Simulation summary

compound  space group  theory  effective mass of electrons [m_e]
cesium rubidium potassium iodide (CsRbK$_4$I$_6$)  #12  BEEF-vdW  0.35